DFT results

At the r2SCAN level, Pd substituting for Ru in Zr3RuRh2 (P4/mmm) (1 in 4) shows a density of states within about 0.4 eV of the Fermi level of 0.806 states/eV per atom.